First-principles data

[scalar-relativistic MP2] helium–xenon neutral-atom pair in isolation, lowest electronic state found, relative to the separate atoms (remark: the same calculation in r2SCAN missed its lab check on noble gases' repulsion below 80 eV): interaction energy (2.8 Å apart) = 0.088 eV, interaction energy (3 Å apart) = 0.036 eV, interaction energy (3.25 Å apart) = 0.008 eV
[detailed balance with unit sticking on rev-vdW-DF2] atomic Zn adsorbate/Ir(111) system (remark: this method missed its lab check on binding energies): log10 of the desorption rate constant in s⁻¹ (200 °C) = -4.1, log10 of the desorption rate constant in s⁻¹ (300 °C) = -1.0, log10 of the desorption rate constant in s⁻¹ (400 °C) = 1.2
[PBE0-D3(BJ)//ωB97X-D3(BJ)] gas-phase dissociative ionization e⁻ + FeCp(NH2) → Fe(NH2) + Cp⁺ + 2 e⁻ (remark: not checked against measurements; a ground state's spin is unsure): thermochemical threshold energy at 0 K = 11.88 eV
[HSE06 + Boltzmann transport with a constant mean free path] Ti₃Pt₅ (space group Ibam), r2SCAN structure, axes a < c < b (remark: not checked against measurements): transverse orbital magnetoresistance Δρ/ρ (averaged over three axes, with field times mean free path at 100 T nm) = 2.3 %, transverse orbital magnetoresistance Δρ/ρ (averaged over three axes, with field times mean free path at 1000 T nm) = 51 %, longitudinal orbital magnetoresistance Δρ/ρ (averaged over three axes, with field times mean free path at 100 T nm) = 1.3 %, longitudinal orbital magnetoresistance Δρ/ρ (averaged over three axes, with field times mean free path at 1000 T nm) = 18 %
[ωB97M-V//r2SCAN+rVV10] otherwise H-covered GaN(0001), reaction H2(g) + CH3* → H* + CH4(g) (exchange with a surface group; the molecule's H atom bonds to the surface group's C atom, and the rest of the molecule stays on the surface) at a surface Ga atom, H on three top atoms in four, a neighbouring Ga bears H, 1.05 nm² cell (remark: not checked against measurements): activation barrier (from the adsorbed state) = 1.14 eV, transition-state energy (relative to the separated reactants) = 0.87 eV, reverse barrier (from the adsorbed products) = 1.40 eV, overall barrier (largest rise from any state to a later one, desorption included) = 1.14 eV
[optB88-vdW//PBE0-D3(BJ)] gas-phase reaction Ta(CH3)3Cl2 → Ta(CH2)(CH3)Cl2 + CH4 (remark: not checked against measurements): reaction enthalpy at 298 K = 54.1 kJ/mol
[optB88-vdW//rev-vdW-DF2] ethylcyclopentadienyl adlayer on the mixed Al/Co-terminated CoAl(110) surface, 0.91 nm² cell (remark: not checked against measurements; lies above a mixture of thinner and denser layers in rev-vdW-DF2): mean formation energy per adsorbate (3.3 per nm², against CH4(g) and H2(g)) = 6.08 eV
[HSE06 on r2SCAN geometries] amorphous In-Zn oxide (In:Zn = 1:1), O atom (bonded to 2 In and 2 Zn at 2.06 to 2.41 Å), defect-free, quenched sample 1 (remark: such values missed their lab check; a learned potential made the glass): quadrupole coupling C_Q of ¹⁷O = -1.49 MHz
[DFT-r2SCAN] CuAu-ordered GaAlAs₂, Na substituting for Al (Na_{Al}), an ordered alloy: distance from the Na atom to its nearest neighbour, As (charge -1) = 2.64 Å, displacement of the Na atom from the lattice site (charge -1) = 0.23 Å
[r2SCAN ΔSCF] a-In-Ga-O (cation ratio In:Ga = 1:5), Ga atom (neighbours O at 1.89, 1.90, 1.96, 1.97 and 2.05 Å; nearest metal Ga at 2.89 Å), defect-free, quenched sample 1 (remark: not checked against measurements; a learned potential made the glass): core-level Ga 2p binding-energy shift (relative to its element's mean in the defect-free film) = -0.04 eV
[PBEsol (partly with r2SCAN force constants) + T-matrix and Boltzmann transport] zinc-blende GeSi (space group F-43m), Ta on Si's site, ordered model, charge +1, Ta relaxed off the site, like an interstitial beside a vacancy, no free-carrier scattering (remark: the same calculation in r2SCAN missed its lab check on dopants that give free carriers; from a small supercell, whose images affect the defect strongly; the real, disordered material conducts heat much less well; the force constants are rough): threshold defect concentration (lowering the lattice thermal conductivity at 300 K by 10%) = 8.9e+17 cm⁻³, threshold defect concentration (lowering the lattice thermal conductivity at 300 K by 50%) = 1.4e+19 cm⁻³
[r2SCAN+rVV10] interstitial S atom inside a free-standing 2H-MoS₂ monolayer at +2% biaxial strain: most stable charge with Fermi level in mid gap = 0.00 e